1. Mn2Fe7Si3 (P2_1/m, monoclinic): r2SCAN largest atomic moment 2.93 μB, magnetisation 1.88 T, size of the spin polarisation at Fermi level 19 %, lead of parallel spins over the best other order 24 meV per magnetic atom
2. Sr3TaO6 (P2_1/c, monoclinic): r2SCAN (remark: the magnetic order is undecided) largest atomic moment 0.23 μB, magnetisation 0.08 T, size of the spin polarisation at Fermi level 99 %, lead of parallel spins over the best other order 2 meV per magnetic atom
3. LaGdCl6 (R3, rhombohedral): r2SCAN (remark: the magnetic order is undecided) largest atomic moment 6.95 μB, magnetisation 0.29 T, lead of parallel spins over the best other order 0.0 meV per magnetic atom
4. ordered Na1.5Li1.5CrF6 (Ia-3d, cubic): r2SCAN+U (remark: the magnetic order is undecided) largest atomic moment 2.42 μB, magnetisation 0.30 T, lead of parallel spins over the best other order 0.0 meV per magnetic atom
5. MnCo4Sn (F-43m, cubic): r2SCAN largest atomic moment 3.86 μB, magnetisation 1.66 T, size of the spin polarisation at Fermi level 60 %, lead of parallel spins over the best other order 95.2 meV per magnetic atom
6. BaTi2As2O (P4/mmm, tetragonal): r2SCAN largest atomic moment 0.51 μB, magnetisation 0.00 T, size of the spin polarisation at Fermi level 0.00 %, lead of parallel spins over the best other order -28 meV per magnetic atom
7. Ca8Al3 (P1, triclinic): r2SCAN (remark: the magnetic order is undecided) largest atomic moment 0.12 μB, magnetisation 0.01 T, size of the spin polarisation at Fermi level 14 %
8. Fe4ZnAl3 (I4/mmm, tetragonal): revTPSS largest atomic moment 1.44 μB, magnetisation 0.00 T, size of the spin polarisation at Fermi level 0.00 %, lead of parallel spins over the best other order -15 meV per magnetic atom
9. ZnNiP2S6 (P21): r2SCAN+rVV10 largest atomic moment 1.42 μB, magnetisation 0.00 T, lead of parallel spins over the best other order -2 meV per magnetic atom
10. GdBiO3 (P4_2/m, tetragonal): r2SCAN (remark: the magnetic order is undecided) largest atomic moment 6.87 μB, magnetisation 0.00 T, lead of parallel spins over the best other order -2 meV per magnetic atom
11. Gd4HfN5 (R-3m, rhombohedral): r2SCAN (remark: the magnetic order is undecided) largest atomic moment 6.91 μB, magnetisation 0.00 T, size of the spin polarisation at Fermi level 0.00 %, lead of parallel spins over the best other order -2 meV per magnetic atom
12. Sm3Co2Ge3 (Cmcm, orthorhombic): r2SCAN (remark: 4f moments left out) largest atomic moment 1.43 μB, magnetisation 0.00 T, size of the spin polarisation at Fermi level 0.00 %, lead of parallel spins over the best other order -9 meV per magnetic atom